r2SCAN meta-GGA predicts that ScCo3 [Pm-3m] has a computed band gap of 0.0 eV.

HSE06 hybrid DFT predicts that CsRbV2H6 [P-6m2] has a largest atomic magnetic moment of 1.80 μ_B, a μ_0M of 0.00 T and an energy by which FM order is favored over the best competing order of -242 meV per magnetic atom.

r2SCAN+U predicts that LiNiFe2F8 [P-1] has a net magnetic moment μ of 0.6 μB/atom.

r2SCAN meta-GGA predicts that Li6BBiN2 [Cmmm] has a net magnetic moment μ of 0.0 μB/atom.

r2SCAN meta-GGA predicts that Tc2MnB3 [Cmcm] has a formation energy per atom of -0.4 eV/atom.

r2SCAN meta-GGA gives Li3OsIr2 [P6_3/mmc] a shear modulus of 70 GPa and a Young's modulus of elasticity of 184 GPa.

r2SCAN meta-GGA gives Bi2MnS4 [C2/m] an average volume per atom of 24 Å³/atom.

r2SCAN+rVV10 gives TlAgCd2S4 [P-42c] a computed E_g^dir of 0.40 eV.